Task: estimate the LAK on r2SCAN geometries result for Ge:Sb (Fd-3m, [Sb] = 8.1×10²⁰ cm⁻³, 1.85% of Ge sites) (periodic arrangement of neutral dopant atoms, undoped bulk r2SCAN cell dimensions, without spin-orbit coupling, E_CBM evaluated at L) (remark: not checked against measurements).
Answer: carrier group velocity at the Fermi surface divided by that of the pristine host band, corrected for the array's zone folding 1, unfolded spectral weight at the Fermi wave vector kF 97 %, antimony admixture in the band at the Fermi energy 4.8 % and Fermi-surface band character from the original atom on the dopant site, before substitution 1.9 %

Task: estimate the transition-state theory on RPBE//r2SCAN+rVV10 result for the reaction H* + H* → H2(g) (recombinative desorption) at neighbouring atoms of two dimers in one row (Si-H and Si-H) on fully strained Si₀.₅Ge₀.₅(001)-(2×1) on the Si lattice, H-covered, in-plane strain −2.0% (in-plane supercell area 2.36 nm²) (remark: r2SCAN+rVV10 missed its lab check on barriers; one random arrangement of the alloy).
Answer: lg(k/s⁻¹) at 400 °C -1.7, lg(k/s⁻¹) at 600 °C 2.0, lg(k/s⁻¹) at 800 °C 4.4 and lg(k/s⁻¹) at 1000 °C 6.0

Q: What does r2SCAN+rVV10 give for the reaction O-H* + MoO2Br2 → O-MoO2Br* + HBr at a full inhibitor layer of acetylacetone (enol) (bound by Hacac + OH* → C5H7O2* + H2O; 3.6 per nm²), less one molecule per cell, on a-Al₂O₃ slab with 7.2 surface OH per nm² (in-plane cell area 1.11 nm²) (remark: an unconfirmed saddle; one patch of a glass that a learned potential made; the slab has a lower form)?
A: The d(H–Br) of the reacting pair at the TS is 1.83 Å, the d(Mo–O) of the reacting pair at the TS is 1.90 Å, the d(O–H) of the reacting pair at the TS is 1.07 Å and the d(Mo–Br) of the reacting pair at the TS is 3.43 Å.

Task: estimate the PBE0-D3(BJ)/SMD//B3LYP-D4 result for the H₂PO₄⁻-assisted reaction Si(OSiH₃)₂F-OSiH₃ + H2O (aq, Si-O cleavage, SiO₂ cluster model) (associative attack at 1 molar etchant, with 3 more water molecules included explicitly) (remark: this method missed its lab check).
Answer: Gibbs free energy barrier at 25 °C (largest rise from the reactants or any preceding minimum) 55.8 kJ mol⁻¹ and log10 of the pseudo-first-order Eyring rate constant per bond in s⁻¹ at 25 °C and 1 mol/L etchant 3.0